First-principles data

[DFT-r2SCAN] orthorhombic nickel indium arsenide (Ni3InAs) (space group Pmmn): width of the hyperbolic frequency range = 0.00 eV, interband ε2 averaged over 800–2500 nm = 34
[DFT-r2SCAN] orthorhombic Cu-In-Al compound Cu6InAl (space group Pmm2): width of the hyperbolic frequency range = 0.00 eV, interband ε2 averaged over 800–2500 nm = 21